Computed values

MgMo2Si2 (P4/mbm), slab: large by r2SCAN meta-GGA (remark: +3.58 eV on another face) => adsorption energy of C less that of O by r2SCAN 3.01 eV
scheelite-type LuVO4, substitutional N on the O site by r2SCAN, against HSE06's band edges => defect's classical barrier to capture 0.39 eV, peak energy of the acceptor's emission 1.19 eV